DFT results

Compound & Symmetry & Method & r2SCAN gap without SOC [eV] \\
\hline
LiPRb$_2$S$_4$ & P$\bar{1}$, #2 & r²SCAN & 3.33 \\